Calculated properties

With r²SCAN+rVV10, we obtain for C6H6O7 (space group P212121) a calculated band gap of 4.90 eV.
Calculations on Cu2MoO4 (space group Fd-3m, cubic) with HSE06 hybrid DFT yield a calculated band gap of 1.99 eV.